Computed values

diamond (C), substitutional Hg dopant, charge 0, spin 1, about C2v symmetry, nucleus: C with 4 C at 1.51 to 1.55 Å, 4.61 Å from the atom with the most spin, mean of 4 alike by HSE => smallest-magnitude principal value of the ¹³C hyperfine tensor 7.49 MHz, ¹³C hyperfine principal value A$_{2}$ (intermediate in magnitude) 7.56 MHz, ¹³C hyperfine tensor eigenvalue with the largest absolute value 11.2 MHz, core contribution to A$_{iso}$(¹³C) -1.01 MHz
net reaction Ni(PF$_{3}$)$_{4}$(g) + 2SiH$_{2}$I$_{2}$(g) = NiSi(s) + SiI$_{4}$(g) + 4PF$_{3}$(g) + 2H$_{2}$(g) by rev-vdW-DF2 (remark: this method missed its lab check, putting depositions too far uphill) => electronic reaction energy ΔE$_{r}$ 0.70 eV, Gibbs reaction energy at 200 °C, all gases at 1 bar each -2.21 eV, Gibbs reaction energy at 300 °C, all gases at 1 bar each -2.75 eV, Gibbs reaction energy at 400 °C, all gases at 1 bar each -3.29 eV
Al1 Rh1 (Pm$\bar{3}$m), vacancy-mediated migration of K, replacing aluminum, with an aluminum-site vacancy as its partner by r²SCAN (remark: this method missed its lab check; an upper bound) => extrinsic diffusion activation energy (fixed vacancy concentration) 2.03 eV
aqueous cleavage of the Ti-N bond of Ti(OOH)(OH)2-NHTi(OH)3 (a cluster model of titanium nitride in peroxide) by HO2⁻ (keeping its O-O bond), 3 additional explicit water molecules, 1 M etchant, alternative to the lowest pathway found, incoming group binds to the metal first by PBE0-D3(BJ)/SMD//B3LYP-D4 (remark: this method missed its lab check; the metal has fewer neighbors than in many solids, so may react far more easily than its film; the metal may hold too few waters; ωB97M-V's barriers on metals are below measured ones; forms with a further bridge, which can be much lower, were left out) => activation free energy at 25 °C (largest rise from the reactants or any earlier minimum) 59.0 kJ mol⁻¹
clean In$_{0.5}$Ga$_{0.5}$As(110), surface As atom (bonded to 2 Ga and In, and to Cl of the adsorbate; 0.6 Å below the adsorbate-free surface's top heavy atom) beside reacted Cl2 (split into Cl (on In) and Cl (on As)), adsorbed at a surface density of 0.69 × 10¹⁴ per cm² by r2SCAN on r2SCAN+rVV10 geometries (remark: the alloy is an ordered stand-in; other products may be lower) => ground-state partial charge on As from Bader analysis -0.11 e, Bader charge on As in the core-hole state, including the charge of the hole -0.20 e
gaseous CBrI, name: bromoiodomethylene by G0W0@ωB97X-D3(BJ)//ωB97X-D3(BJ) => binding energy of occupied level 7, counted from the highest, with levels of like energy grouped 18.4 eV
isolated Ir adatom on strained Al(111) (in-plane ε$_{xx}$ = ε$_{yy}$ = −1.5%) by r2SCAN+rVV10 => shortest distance to an Al atom at the most stable adsorption site 2.29 Å, h$_{ad}$ at the global-minimum site (zero at the clean surface's outermost atom) 1.46 Å, Hirshfeld spin moment (absolute value) of the adsorbed atom at its global-minimum adsorption site 0.00 μB
isolated Re adatom on Ti(0001) by GGA-PBEsol (remark: the same calculation in r2SCAN+rVV10 missed its lab check on metal adatoms; the program warned about an electronic state) => energy of adsorption from the free atom (negative for stable adsorption) -7.460 eV